crystal  space group  functional  remark  near-E_F spin polarization [%]  largest atomic spin magnetic moment [Bohr magnetons]
Bi₄Mn₂CaSr  No. 99  LDA  not the ground state  -14.67  3.111